DFT results

| compound | space group | case | functional | result |
|---|---|---|---|---|
| Sr2CaPd3Si6 | C2/m, monoclinic | - | PBEsol | min. optical phonon freq. at Γ (imag. as negative) 68.59 cm⁻¹ |
| InB3N3As | R3m | - | PBEsol | density of states within about 0.2 eV of the Fermi energy 0.113 states/eV per atom |
| Al4CO4 | Cmc21 | +2.25% uniaxial strain along [001] | TPSS | computed band gap 3.94 eV |
| Y2InTaO7 | Ama2, orthorhombic | - | r2SCAN | εs 35.9 |